Calculated properties

nickel gallium oxide (Ni6GaO8) (space group Fm-3m) by r2SCAN -> magnetization M 0.00 μ_B/atom
MoB2 (space group C2/m) by r2SCAN -> ρ 6.86 g/cm3, energy above the convex hull of competing phases 262 meV atom⁻¹, atomization energy per atom 6.19 eV per atom, density of states at the Fermi level 0.46 per eV per atom [expt.: MoB2 (phase not stated): density = 7.78 g/cm³ (X-ray density), cohesive energy = 446.1 kcal/mol (derived from the formation enthalpy)]
barium tungsten sulfide (BaWS4) (space group I41/acd) by DD-RSH-CAM with spin-orbit coupling -> calculated energy by which the lowest direct gap exceeds the band gap with the DD-RSH-CAM functional 0.01 eV
RbGa2Al5O2N6 (space group I-4m2) by r2SCAN+rVV10 -> B_0 157 GPa
OsAsSe (space group P21/c) by r2SCAN+rVV10 -> rigidity modulus 115 GPa, Young's modulus E 283 GPa
intermetallic CoGaAl (space group Pnma) by r2SCAN -> ρ 5.87 g/cm3, energy above the convex hull of competing phases 95 meV atom⁻¹, atomization energy per atom 3.98 eV per atom, density of states at the Fermi level 0.44 per eV per atom
LiZn6Mo16TcO56 (space group P1) by r2SCAN (remark: the magnetic order is undecided) -> maximum local magnetic moment 1.47 μB, spontaneous magnetization 0.02 T, energy change from FM to the most stable non-FM ordering 0.0 meV per magnetic atom
cadmium manganese hafnium oxide (CdMnHf2O7) (space group Cmcm) by r2SCAN -> mean atomic volume 11.1 Å³/atom
(10-13) ordered Zr0.5Ti0.5N surface (space group P63/mmc) by r2SCAN -> γ_surf 2.03 J/m^2
tantalum nickel silicide (TaNi12Si3) (space group Im-3m) by PBEsol -> B_0 240 GPa
titanium nitride (Ti5N2) (space group C2/c) by r2SCAN -> rigidity modulus 97 GPa, Young's modulus E 247 GPa
Sr2Ag2SeSF2 (space group R3m) by DD-RSH-CAM with spin-orbit coupling -> calculated electronic band gap 2.94 eV
RhSiTe (space group P21/c) by r2SCAN+rVV10 -> magnetization M 0.00 μ_B/atom
ScPtP (space group P63mc) by r2SCAN -> magnetization M 0.00 μ_B/atom
yttrium bismuth oxide (YBiO4) (space group P2/c) by r2SCAN -> mean atomic volume 13.2 Å³/atom
Ba4SnO6 (space group R-3c) by r2SCAN -> magnetization M 0.00 μ_B/atom
nickel gallium oxide (Ni5Ga2O8) (space group Immm) by HSE06 (remark: the magnetic order is undecided) -> maximum local magnetic moment 1.73 μB, spontaneous magnetization 0.16 T, energy change from FM to the most stable non-FM ordering -86 meV per magnetic atom
Ti8MoC6Sb2 (space group Cm) by r2SCAN -> mean atomic volume 13.5 Å³/atom
CaCdTeO5 (space group C2) by r2SCAN -> B_0 127 GPa
Sr3TeO6 (space group P21/c), H in an interstitial position (H_i) by r2SCAN, against HSE06's band edges -> donor transition level below the conduction band minimum 1.26 eV, acceptor transition level relative to the valence band maximum 3.88 eV, deepest defect transition level, from the nearer of the VBM and CBM 1.26 eV, defect formation energy of the +1 hydrogen interstitial at the valence band edge with respect to gaseous H2 -1.74 eV
AgAlSiSe4 (space group I-4) by HSE06 -> calculated minimum direct energy gap 3.42 eV
cesium bismuth selenide (Cs3BiSe3) (space group P213) by r2SCAN+rVV10 -> mean atomic volume 41.8 Å³/atom
NaThMg2P2N (space group P4/nmm) by r2SCAN+rVV10 -> B_0 64 GPa
lithium yttrium silver telluride (LiY2AgTe4) (space group P2/m) by r2SCAN+rVV10 -> ρ 5.89 g/cm3, energy above the convex hull of competing phases 6 meV atom⁻¹, atomization energy per atom 4.24 eV per atom
Zn7AlOF15 (space group Pmm2) by r2SCAN+rVV10 -> stabilisation energy of the self-trapped hole relative to the delocalised hole 1.42 eV, position of the hole polaron level relative to the valence band edge 2.94 eV
ordered Ge0.5Si0.5 (space group P-3m1) by HSE06 -> calculated electronic band gap 0.72 eV [expt.: Ge0.5Si0.5 (alloy, amorphous): optical gap = 1.45 eV (film, hydrogenated a-Si,Ge:H, about 50 at.% Ge, glow discharge, Tauc plot)]
lithium strontium oxide (Li2SrO2) (space group Pnma) by r2SCAN -> mean atomic volume 11.0 Å³/atom
CsTa16C8P4Se8 (space group P-6m2) by r2SCAN -> mean atomic volume 18.4 Å³/atom
Cs3Ir6Ge5Si (space group Imm2) by r2SCAN -> B_0 45 GPa
scandium indium fluoride (ScInF4) (space group Cmcm) by r2SCAN -> heat of formation -3.44 eV per atom
(0001) SiTe2 surface (space group P-3m1) by vdW-DF-cx -> work function 4.91 eV
copper indium hafnium sulfide (CuInHfS4) (space group Imma) by r2SCAN+rVV10 -> magnetization M 0.00 μ_B/atom